First-principles data

La5Sn3 (P63/mcm) by DFT (r2SCAN) (remark: without LO-TO splitting) -> highest phonon wavenumber at q = 0 (without LO–TO splitting) 138 1/cm
hexagonal SmMgIn (P-62m, hexagonal), electrons in the conduction band by hybrid DFT (HSE06) -> Seebeck coefficient S at T = 600 K and doping concentration 1e+18 cm⁻³ -18 μV K⁻¹, Seebeck coefficient S at T = 600 K and doping concentration 1e+19 cm⁻³ -18 μV K⁻¹, Seebeck coefficient S at T = 600 K and doping concentration 1e+20 cm⁻³ -19 μV K⁻¹, Seebeck coefficient S at T = 600 K and doping concentration 1e+21 cm⁻³ -29 μV K⁻¹